Formula	Space group	Method	Result
Co2CrO5	C2/c	r2SCAN+U	C11 345 GPa; C12 124 GPa; C13 126 GPa; C22 426 GPa; C23 125 GPa; C33 415 GPa
Y2MgIrO6	R3	DFT-r2SCAN	mh* (ab plane) 4.6 mₑ; hole eff. mass (c direction) 3.0 mₑ
GdCo2SiP	I4mm	DFT-r2SCAN	saturation magnetic polarisation Js 1.36 T; P(EF) 10 %
La3Mg4Si4	Immm	DFT-r2SCAN	atomic volume 23.6 Å³/atom
V2W2Mo5	P-1	DFT-r2SCAN	C45 -14.2 GPa; C46 -21.7 GPa; C56 -0.2 GPa
Ti3Ru	Immm	DFT-r2SCAN	C11 291 GPa; C12 88.5 GPa; C13 101 GPa; C22 267 GPa; C23 98.4 GPa; C33 269 GPa
Lu2ZnO4	C2/m	DFT-r2SCAN	energy separation between the two highest valence bands 0.06 eV
NiCo5Te8	F-43m	DFT-r2SCAN	Ni 3d orbital occupancy per atom 9.0; EF-referenced center of mass of the occupied Ni 3d partial DOS -1.59 eV; Co 3d orbital occupancy per atom 8.0; EF-referenced center of mass of the occupied Co 3d partial DOS -1.79 eV; Te 5s orbital occupancy per atom 1.8; EF-referenced center of mass of the occupied Te 5s partial DOS -11.80 eV